| Compound | Space group | Case | Functional | Remark | ΔEb for e⁻ capture (Marcus), initial charge state +7 [eV] |
|---|---|---|---|---|---|
| monoclinic HfO2 | No. 14 | As_O, O site, CN = 3 (Hf), d_avg = 2.08 Å, M = 0 μB (q = +7), 1 μB (q = +6) | HISS | it has rearranged away from the named sites; one charge is never the lowest (negative U); an unsure charge correction; the carrier changes its orbital on the way; one vibration describes it poorly; such barriers missed their lab check, and real ones can be far lower | 0.17 |